DFT results

Ir [Fm$\bar{3}$m, cubic], brittle cleavage along a (111) sheet of Mo solutes occupying Ir lattice sites, molybdenum sheet concentration 3.91/nm², equivalent to 1 in every 4 primitive planar cells, neutral supercell, split at an interlayer distance of 2.22 Å | r2SCAN (remark: this method missed its lab check) | change in the relaxed work of separation per Mo atom (its segregation energy from the crystal to the new surface, negative if it embrittles) 0.36 eV | relative change in the relaxed work of separation (from the pure crystal's) 4.4 %